At the GLLB-SC level, Sn$_{3}$SiO$_{8}$ (space group P2/m, no. 10) (at 10 GPa) shows a harmonic average of the effective mass of holes over crystal directions of 1.926 m_0. At the DFT (PBEsol) level, Fe2BiAlO6 (space group R3) (-3% uniaxial strain parallel to [0001]) shows a harmonic average of the effective mass of holes over crystal directions of 1.639 m_0, a largest local magnetic moment (spin contribution) of 3.617 μB, an E$_{strain}$ of 5.034 meV/atom and a uniaxial stress σ (positive in tension) of -4.817 GPa. At the GFN1-xTB (tight binding) level, WMoSe$_{4}$ (space group P$\bar{6}$m2, no. 187) (+2.4% biaxial strain in the (0001) plane, other dimensions held) shows a harmonic average of the effective mass of holes over crystal directions of 0.619 m_0, an E$_{strain}$ of 11.99 meV/atom and an average in-plane normal stress (+ tensile, − compressive) of 3.951 GPa. At the r2SCAN meta-GGA level, HfSnS$_{4}$ (space group C2/c, no. 15) shows a harmonic average of the effective mass of holes over crystal directions of 1.508 m_0 and a ΔE relative to the I$\bar{4}$m2 configuration of -16.48 meV/atom. According to DFT (PBEsol), NaCu$_{7}$O$_{4}$ (space group P2/m, no. 10) has a harmonic average of the effective mass of holes over crystal directions of 0.820 m_0. According to DFT-LDA, IF3 (space group Cmc21) (+4.5% shear strain between [001] and [010]) has a harmonic average of the effective mass of holes over crystal directions of 1.419 m_0. According to PBE+D3(BJ), orthorhombic SrSnO$_{3}$ (space group Pnma, no. 62) (remark: doubtful) has a harmonic average of the effective mass of holes over crystal directions of 1.884 m_0. According to r2SCAN meta-GGA, MoO$_{3}$ (space group Pna2$_{1}$, no. 33) (+2.25% shear strain between [001] and [010]) (remark: doubtful) has a harmonic average of the effective mass of holes over crystal directions of 3.334 m_0. At the DFT (PBE) level, ScGa$_{2}$AlN$_{4}$ (space group P$\bar{4}$2m, no. 111) (-0.5% biaxial strain in the (001) plane) shows a harmonic average of the effective mass of holes over crystal directions of 1.587 m_0. According to DFT-LDA, AlLuO3 (space group P3m1) (remark: doubtful) has a harmonic average of the effective mass of holes over crystal directions of 3.748 m_0. At the revPBE+D3(BJ) level, GeSi$_{3}$O$_{8}$ (space group C2/m, no. 12) (-1% biaxial strain in the (100) plane) shows a harmonic average of the effective mass of holes over crystal directions of 1.282 m_0. At the GFN1-xTB (tight binding) level, TiSi$_{3}$C$_{4}$ (space group P3m1, no. 156) shows a harmonic average of the effective mass of holes over crystal directions of 1.461 m_0. At the DFT (PBEsol) level, Ba2ScTaO6 (space group Pmm2) (-1.5% uniaxial strain along [100]) (remark: doubtful) shows a harmonic average of the effective mass of holes over crystal directions of 1.632 m_0. According to r²SCAN+D3(BJ), a sheet of Al3Se2S (remark: doubtful) has a harmonic average of the effective mass of holes over crystal directions of 2.988 m_0. According to DFT (PBE), Al$_{2}$PSb (space group R3m, no. 160) (-3% uniaxial strain along [0001]) has a harmonic average of the effective mass of holes over crystal directions of 0.227 m_0, an E$_{strain}$ of 8.267 meV/atom and a uniaxial stress σ (positive in tension) of -3.474 GPa. At the DFT (PBE) level, Pd$_{3}$Nb$_{2}$Se$_{8}$ (space group Pbam, no. 55) (remark: doubtful) shows a harmonic average of the effective mass of holes over crystal directions of 0.819 m_0.